Compound, Symmetry, System, Functional, Mean atomic volume [Å³ per atom]
AuAg7Ca2P4, Pm, under biaxial strain of +2.4% in the (001) plane, DFT (PBEsol), 18.4